First-principles data

We ran HSE on Cd on Ga's site next to In on Ga's site in wurtzite GaN in P63mc (charge 0, spin 1/2, about Cs symmetry, nucleus: N with 3 Ga at 1.94 to 1.95 Å and 1 Cd at 2.25 Å, with the most spin) and found that its ¹⁴N HFC principal value A<sub>ii</sub> (lowest in magnitude) is -5.73 MHz, its ¹⁴N A-tensor eigenvalue of intermediate magnitude is -5.74 MHz, its principal ¹⁴N hyperfine coupling constant of largest magnitude is 72.4 MHz and its core spin-polarisation contribution to the ¹⁴N Fermi contact term is -26.7 MHz.
When a Ti-for-Al substitution in wurtzite aluminium nitride (charge -1, spin 1, about C3v symmetry, nucleus: N with 4 Al at 1.89 Å, 4.26 Å from the atom with the most spin, mean of 6 alike) is calculated with HSE, the ¹⁴N HFC principal value A<sub>ii</sub> (lowest in magnitude) is 0.31 MHz, the ¹⁴N A-tensor eigenvalue of intermediate magnitude is 0.36 MHz, the principal ¹⁴N hyperfine coupling constant of largest magnitude is 0.56 MHz and the core spin-polarisation contribution to the ¹⁴N Fermi contact term is -0.01 MHz.
We ran HSE on a pair made of a C-for-B substitution and an interstitial H atom in c-boron nitride (charge +1, spin 1/2, about C3v symmetry, nucleus: N with 4 B at 1.53 to 1.57 Å, 3.69 Å from the atom with the most spin, mean of 3 alike) and found that its ¹⁴N HFC principal value A<sub>ii</sub> (lowest in magnitude) is 2.83 MHz, its ¹⁴N A-tensor eigenvalue of intermediate magnitude is 2.85 MHz, its principal ¹⁴N hyperfine coupling constant of largest magnitude is 4.28 MHz and its core spin-polarisation contribution to the ¹⁴N Fermi contact term is -0.34 MHz.